First-principles data

antipolar Pbca HfO2 (011) slab in vacuum (8 cation layers), Miller indices referred to a 10.0 × 5.2 × 5.0 Å cell, 6 H2O adsorbed per 72 Å² surface cell on each side
functional: r2SCAN+rVV10
remark: not checked against measurements; some molecules are loosely bound and turn easily; sensitive to the arrangement of H; the k-mesh can miss a band edge
VBM depth below the mean vacuum level of the two faces: 6.16 eV
average electron affinity (EA) of the top and bottom surfaces: 1.28 eV
computed band-gap energy (counting any surface states): 4.9 eV

a free-standing (111) film of 6 cation layers cut from monoclinic (P21/c) ZrO2, bare, doped with 2 N for O and 1 O vacancy per 49 Å² cell, dopants in the outermost cation layer
functional: r2SCAN+rVV10
remark: not checked against measurements; the k-mesh can miss a band edge
IP (surface near the dopants): 6.05 eV
VBM depth below the far-side vacuum level: 6.73 eV
electron affinity (E_vac − EC), near-dopant face: 2.34 eV
EEA at the face opposite the dopant side: 3.01 eV
computed band-gap energy (counting any surface states): 3.7 eV

a free-standing (100) film of 6 cation layers cut from antipolar orthorhombic (Pbca) Hf0.5Zr0.5O2, indexed on a 10.0 × 5.2 × 5.1 Å cell, Hf and Zr in alternate planes, with 2 HF taken up on each face per 27 Å² cell
functional: r2SCAN+rVV10
remark: not checked against measurements; sensitive to the arrangement of H; the k-mesh can miss a band edge
VBM depth below the mean vacuum level of the two faces: 8.07 eV
average electron affinity (EA) of the top and bottom surfaces: 3.46 eV
computed band-gap energy (counting any surface states): 4.6 eV